Computed values

Sc4BBi2 (No. 139); r²SCAN; density of electronic states g(E) within roughly 0.4 eV on either side of the Fermi level 0.592 states/eV per atom
InNbO4 (P2/c), P substituting for In, 1 in 4; DFT-LDA (remark: doubtful: it includes the strain energy of another functional's geometry); substitutional energy 1.63 eV
La5Si3O (No. 193), sulfur incorporated on the oxygen sublattice (SO), substituted fraction x = 1/4; mBEEF (remark: doubtful: it includes the strain energy of another functional's geometry); substitutional energy 1.96 eV
YbBr2 (No. 60), (010) face, 8.1 Å slab; HSE; calculated electronic band gap 3.05 eV
AlCoMn2 (No. 216), sodium incorporated on the manganese sublattice (NaMn) (next to 4 Co and 4 Mn), substituted fraction x = 1/16; r2SCAN+rVV10 (remark: doubtful: the moment doesn't fit the electron count, so bands are partly filled on this k-mesh); total magnetic moment per cell 59.63 μB; largest atomic spin magnetic moment 3.670 μB
AcFBrI, sulfur incorporated on the fluorine sublattice (SF) in a sheet, substituted fraction x = 1/9; SOGGA (remark: doubtful: it includes the strain energy of another functional's geometry); substitutional energy 5.62 eV
Pt3ZnSb2 (Cmcm); HSE; calculated electronic band gap 0.00 eV
AuZn5 (P21/m), (010) surface, 16.0 Å film; r²SCAN; average nearest-neighbour interatomic distance 2.604 angstrom; separation of the film's two opposite outermost atomic planes 14.68 angstrom; separation of the closest pair of atoms 2.545 angstrom
AlGaSc2N4 (No. 10), indium incorporated on the aluminum sublattice (InAl), substituted fraction x = 1/4; r²SCAN; substitutional energy 3.35 eV
VSrSbO6 (No. 8); PET-OMAD-S+D3(BJ) (machine-learned potential); average volume per atom 13.5 Å^3/atom
MoTa2Ge2Si4 (No. 5); rev-vdW-DF2; density of electronic states g(E) within roughly 0.4 eV on either side of the Fermi level 0.321 states/eV per atom
ordered AlAs0.125Sb0.875 (No. 156), germanium incorporated on the aluminum sublattice (GeAl) (site 6 of 8), substituted fraction x = 1/32; DD-r2SCANH (remark: doubtful); total magnetic moment per cell 0.000 μB; largest atomic spin magnetic moment 0.000 μB
Bi2In2Te3S3 (Pm); HSE06+D3(BJ); formation energy from the elements -0.42 eV atom⁻¹
Zn3RuLa2 (No. 166), neutral antisite zinc on the lanthanum sublattice (ZnLa), cell size N_atoms = 24; LAK; density of electronic states g(E) within roughly 0.4 eV on either side of the Fermi level 0.600 states/eV per atom
GaNiF6 (No. 148), (10-10) face, 4.2 Å slab; r²SCAN (remark: doubtful); largest atomic spin magnetic moment 2.089 μB
CaMg8Pd4 (C2/m), Ag substituting for Pd, 1 in 8; GGA-PBEsol; density of electronic states g(E) within roughly 0.4 eV on either side of the Fermi level 0.433 states/eV per atom
ordered Al0.75Ga0.25As (No. 215); PET-MAD-S 1.6 (machine-learned potential); VRH shear modulus G 39.88 GPa; Hill-averaged Young's modulus 99.79 GPa; elastic stiffness constant C11 102.6 GPa; elastic stiffness constant C12 48.92 GPa; elastic stiffness constant C44 51.98 GPa; ν_H 0.251
TiCaF6 (No. 12), (100) face, 12.3 Å slab; r²SCAN; surface formation energy 0.33 J m⁻²
CoRuMgSi (No. 216); PET-OMat-S (machine-learned potential) (remark: without LO-TO splitting); highest phonon wavenumber at q = 0 (without LO–TO splitting) 369 1/cm
Al2Ti3Hf2C3 (No. 166), tantalum incorporated on the titanium sublattice (TaTi) (3-fold site), substituted fraction x = 1/12; r²SCAN; density of electronic states g(E) within roughly 0.4 eV on either side of the Fermi level 0.299 states/eV per atom
Ti10Sn7 (P-31m), Mo substituting for Ti (14-fold site), 1 in 20; r2SCAN+SOC; density of electronic states g(E) within roughly 0.4 eV on either side of the Fermi level 0.763 states/eV per atom
InAl3Ga12Sr2Ba2 (No. 107); GGA-PBEsol; average volume per atom 22.2 Å^3/atom
La2Pt8NiPd (P-6m2); PET-OMat-S (machine-learned potential); formation energy from the elements -0.73 eV atom⁻¹
Y2NBi (No. 129), (100) face, 4.5 Å slab; HSEsol (remark: doubtful: it includes the strain energy of another functional's geometry); surface formation energy 1.03 J m⁻²
Cu8Rh (No. 139); TM; density of electronic states g(E) within roughly 0.4 eV on either side of the Fermi level 0.481 states/eV per atom
In2TlRbCl4 (No. 10), sodium incorporated on the rubidium sublattice (NaRb), substituted fraction x = 1/4; HSE; substitutional energy 0.32 eV
TaTi2Si6 (No. 21); MS2; density of electronic states g(E) within roughly 0.4 eV on either side of the Fermi level 0.302 states/eV per atom
Ba4C4BrCl (No. 5); DFT-LDA; calculated electronic band gap 0.00 eV
Al9TaTi2 (No. 12), (100) face, 20.5 Å slab; r2SCAN+SOC; vacuum work function 4.29 eV
Al2Ba3Ge2 (No. 71), (100) face, 10.8 Å slab; BEEF-vdW; density of electronic states g(E) within roughly 0.2 eV on either side of the Fermi level 0.984 states/eV per atom
Ba3SrNb2O9 (P-3m1), Sc substituting for Ba (12-fold site), 1 in 9; mBEEF (remark: doubtful: it includes the strain energy of another functional's geometry); substitutional energy 2.89 eV
TiZr2O6 (No. 136), (001) face, 14.1 Å slab; HISS; ionisation energy 5.96 eV